Computed values

| crystal | space group | functional | low-frequency dielectric constant |
|---|---|---|---|
| tetragonal Cs2AuH5 | No. 107 | r²SCAN | 6 |